Calculated properties

Task: estimate the r²SCAN+U fit to orders result for Fe$_3$VO$_6$ in Pna2$_1$, No. 33 (transition: Curie).
Answer: Curie-Weiss temperature by the fit to orders -1098 K